First-principles data

lead zirconate titanate 50/50 [P4/mmm, No. 123] by PBEsol0 -> theoretical E$_{g}$ 3.5 eV
ScZnAlO$_{4}$ [R3m, No. 160] by PBE -> atomic volume 11 Å³ per atom
AuAlO$_{2}$ [R$\bar{3}$m, No. 166] by PBE -> theoretical smallest direct gap 2.019 eV
LaPtNiSi$_{2}$ [I4mm, No. 107] by PBEsol -> a 4.169 Å, unit cell dimension c 9.804 Å, calculated density 8.746 g/cm^3, nearest-neighbor distance averaged over all atoms 2.513 Å
SiGe [R$\bar{3}$m, No. 166], +1.5% biaxial strain parallel to (0001), zero out-of-plane strain by PW91 -> energy relative to the unstrained structure 5.692 meV/atom, mean biaxial stress (tension positive) 2.694 GPa
WRe3O12 [Pmm2] by PBEsol (remark: doubtful: it includes the strain energy of another functional's geometry) -> ΔH$_{f}$ -1.7 eV/atom
GeSi3 [R3m], +1.5% biaxial strain in the (0001) plane by SevenNet-l3i5 (machine-learned potential) -> minimum optical phonon frequency ω$_{min}$ at the Γ point (imaginary modes negative) 113.1 cm-1
Ca2HfPbO6 [P4/mmm] by PBEsol0 -> theoretical smallest direct gap 3.745 eV
CaCr2PAs [I4mm] by MACE-MPA-0 (machine-learned potential) (remark: doubtful: it relaxed to a cell whose proportions differ from the given one's by over 8%; without LO-TO splitting) -> highest-frequency Γ mode without LO–TO splitting 293 cm-1
PtNi$_{3}$GeSi$_{3}$ [Pm, No. 6] by PBE -> ΔH$_{f}$ -0.5 eV/atom
SrMgS$_{2}$ [P4/mmm, No. 123] by r2SCAN+rVV10 -> electron effective mass 0.22 m_e
Hg$_{2}$SSe [P3m1, No. 156] by Stillinger-Weber (force field) -> K$_{0}$ 59 GPa
CsBr [Fm-3m], on the lattice of CsCl by PBEsol (remark: doubtful) -> hole conductivity effective mass (directional harmonic mean) 1.291 m_e
Hf$_{2}$ZrNb$_{2}$N$_{5}$ [Immm, No. 71] by SevenNet-0 (machine-learned potential) -> atomic volume 12 Å³ per atom
rock-salt baria by PBE -> static dielectric constant 114 [lab value: static permittivity 34 (at 248 and 333 K, 600 MHz)]
SnGeSe$_{2}$, 2D sheet, +2% uniaxial strain along the shortest lattice vector, other dimensions fixed by PBE (remark: doubtful: the k-points may have missed a band edge, or a crossing of bands) -> EA 3.6 eV
ZrNb$_{2}$N$_{3}$ [Immm, No. 71], fixed TaNb$_{2}$N$_{3}$ cell by LAK -> density of states within about 0.2 eV of the Fermi energy 0.365 states/eV per atom
HfVPtSe$_{6}$ [P3m1, No. 156] by AM05 (remark: doubtful: it includes the strain energy of another functional's geometry) -> ΔH$_{f}$ -0.7 eV/atom
In$_{3}$GaP$_{4}$ [R3m, No. 160] by r2SCAN -> atomic volume 24 Å³ per atom
In2AlSb3 [Cm] by PET-OMat-S (machine-learned potential) -> ΔE relative to the Cm ordered structure (44% unlike pairs) -5.402 meV/atom
TaSi$_{2}$CGe$_{2}$ [P3m1, No. 156], -1.5% equibiaxial strain in (0001) by PBE -> atomic volume 18 Å³ per atom
potassium metaarsenite [Pbcm, No. 57] by PBE0@PBE -> theoretical E$_{g}$ 5.8 eV
HfZrO4 [P-4m2], at 16 GPa by RPBE -> theoretical E$_{g}$ 4.3 eV
Si$_{3}$C [P$\bar{4}$m2, No. 115] by WC -> density of states within about 0.2 eV of the Fermi energy 0.120 states/eV per atom
Na$_{4}$MnSiF$_{12}$ [R$\bar{3}$m, No. 166] by LDA -> largest single-site spin moment (m$_{max}$) 2.845 μ_B
Ta$_{2}$MoReS$_{8}$ [Cm, No. 8], -1.2% equibiaxial strain in (100) by r2SCAN+D3(BJ) -> atomic volume 18 Å³ per atom
GeSSe, 2D sheet, in-plane ε$_{xx}$ = ε$_{yy}$ = +2% by PBE+D3(BJ)-ATM+SOC (remark: doubtful: the gap is so narrow that the bands may be crossed or inverted) -> theoretical E$_{g}$ 0.1 eV
Si$_{7}$C [C2/m, No. 12] by PBEsol -> density of states within about 0.4 eV of the Fermi energy 0.103 states/eV per atom
Si3N4 [P63/m], at 20 GPa, started as P63/m by HSE06 -> theoretical E$_{g}$ 6.0 eV [lab value: Si3N4 (amorphous) at ambient pressure: band gap 5.0 eV (stoichiometric)]
Ge$_{2}$Bi$_{2}$Se$_{2}$Te$_{3}$ [Cm, No. 8] by PBEsol -> ⟨d⟩ from the Bi site to its 6 NNs 3.028 Å
Ruddlesden-Popper Sr$_{2}$ZrO$_{4}$ [I4/mmm, No. 139], +1.6% equibiaxial strain in (001) by r2SCAN -> a 4.189 Å, unit cell dimension c 12.66 Å, calculated density 4.941 g/cm^3, nearest-neighbor distance averaged over all atoms 2.178 Å, shortest center-to-vertex distance in the Zr coordination polyhedron 2.094 Å, largest Zr–ligand distance in the first coordination shell 2.094 Å
Ca$_{2}$Si$_{3}$C [R32, No. 155], [1$\bar{1}$00] axis strained by +2.4%, remaining dimensions unchanged by PET-MAD-S 1.6 (machine-learned potential) -> energy relative to the unstrained structure 4.111 meV/atom, uniaxial stress (tension positive) 3.011 GPa